Computed values

Compound  Case  Theory  Remark  Result
clean Mo(110) surface  surface Mo atom (bonded to 10 Mo, and to F and Ta of the adsorbate; level with the adsorbate-free surface's top heavy atom) beside intact adsorbed TaF5, adsorption density 0.89 nm⁻²  r²SCAN ΔSCF on r²SCAN+rVV10 geometries  its lab check passed, but had no case like this; partly dissociated, with a bond stretched by over 18%  binding energy of the Mo 3d5/2 photoemission line (zero at the Fermi level, calibrated using one measured line) 227.64 eV; Mo 3d5/2 chemical shift referenced to the substrate's own Mo 3d5/2 line -0.26 eV; Mo 3d5/2 CLS in the initial-state approximation, relative to the substrate peak -0.25 eV; final-state term of ΔEB(Mo 3d5/2) relative to the substrate peak -0.01 eV
clean Co(0001) surface  Mo atom (bonded to 8 C, and to 4 Co of the surface) of intact adsorbed Mo(C6H6)2, adsorption density 1.19 nm⁻²  r²SCAN ΔSCF on r²SCAN+rVV10 geometries  its lab check passed, but had no case like this; partly dissociated, with a bond stretched by over 18%; its calibration, in a metal, may not carry over; about the mean of a spin-split line; less sure for a transition metal in a compound  binding energy of the Mo 3d5/2 photoemission line (zero at the Fermi level, calibrated using one measured line) 227.78 eV